Q: What does transition-state theory on r2SCAN+rVV10 give for the reaction HfCl4 → HfCl3* + Cl* at a full inhibitor layer of pinacolborane (bound by HBpin + H* → BC6H12O2* + H2; 3.3 per nm²) on OH-terminated amorphous HfO2 (6.7 OH nm⁻²) (1.19 nm² cell, gas at 10 Pa) (remark: not checked against measurements; from a constrained structure, not a true saddle; one patch of a glass that a learned potential made; the final products' energy is unknown; the top may be a constrained point on the way into the layer; with estimated vibrations)?
A: The log10 of the net rate per site in s⁻¹ at 150 °C, ignoring competing reactions is -34.7, the log10 of the net rate per site in s⁻¹ at 250 °C, ignoring competing reactions is -28.3 and the log10 of the net rate per site in s⁻¹ at 350 °C, ignoring competing reactions is -23.9.